{"formula": "BrHfS", "sg": "R3m", "xc": "r2SCAN+rVV10", "atomic volume [Å³/atom]": 23}
{"formula": "BCLi", "sg": "P6_3/mmc", "xc": "r2SCAN", "atomic volume [Å³/atom]": 8}